Calculated properties

r2SCAN-D4//ωB97X-D3(BJ) run on gas-phase dissociation CoCp(CNMe) → CoCp + CNMe, CNMe: methyl isocyanide (remark: not checked against measurements) finished: BDE(0 K) = 2.53 eV
r2SCAN-D4//ωB97X-D3(BJ) run on gas-phase dissociation Rh(acac)(C2H4) → Rh(C2H4) + acac, acac: acetylacetonato (remark: not checked against measurements) finished: BDE(0 K) = 3.63 eV
B2GP-PLYP-D3(BJ)//ωB97X-D3(BJ) run on gas-phase dissociation SiH(OEt)3 → SiH(OEt)2 + OEt (remark: not checked against measurements; a structure keeps a stray imaginary mode) finished: BDE(0 K) = 5.20 eV
PBE0-D3(BJ)//ωB97X-D3(BJ) run on gas-phase dissociation HNsBu2 → CH3CH2CH(CH3)NH + CH3CHCH2CH3, parent molecule: di-sec-butylamine (remark: not checked against measurements) finished: BDE(0 K) = 3.24 eV
PBE0-D3(BJ)//ωB97X-D3(BJ) run on the gas-phase dissociation HfCl4(NMe3) → HfCl3(NMe3) + Cl (remark: not checked against measurements) finished: BDE(0 K) = 5.05 eV
r2SCAN-D4//ωB97X-D3(BJ) run on gas-phase dissociation TiF4(NCMe) → TiF4 + MeCN, NCMe: acetonitrile (remark: not checked against measurements) finished: BDE(0 K) = 0.53 eV
ωB97M-V//ωB97X-D3(BJ) run on splitting of a free InI2 molecule into neutral InI and I fragments (remark: not checked against measurements) finished: BDE(0 K) = 0.93 eV
PBE0-D3(BJ)//ωB97X-D3(BJ) run on gas-phase dissociation AlMe(SiH3) → AlMe + SiH3 (remark: not checked against measurements) finished: BDE(0 K) = 1.59 eV